DFT results

We ran r²SCAN on an O atom (bonded to 2 In and 2 Ga; 2.87 Å from the defect) at an O vacancy holding one H (charge +1; as H on metal; the missing O was bonded to 1 In and 2 Zn; nearest metals Zn at 1.8 Å, In at 2.2 Å, Zn at 2.3 Å, In at 2.8 Å and Ga at 3.1 Å) in amorphous InGaZnO4 (cooled at 270 K/ps) (remark: not checked against measurements; a learned potential made the glass; includes a lasting rearrangement of the glass; without the cell's charged background, about 0.2 eV higher per unit of positive charge; with the core hole its sign may differ) and found that its O 1s binding energy shift without final-state effects, relative to the O average in the defect-free film is 0.03 eV and its ΔEB(O 1s, initial state) with respect to the same site in the defect-free cell is 0.10 eV.
When Al substituting for Sc at the Al3Sc(111)/N-terminated WC-type TaN(0001) coincidence interface (substituting on the most compressed Sc site, one antisite atom per 0.87 nm², matched at 1:4 surface cells, rotated by 0°, TaN strained by -1.6% and -1.6%) is calculated with r²SCAN (remark: not checked against measurements; an idealized interface, with no sites tried inside the TaN), the energy of the segregated solute minus that of the solute on a substitutional site in bulk Al3Sc is -1.06 eV.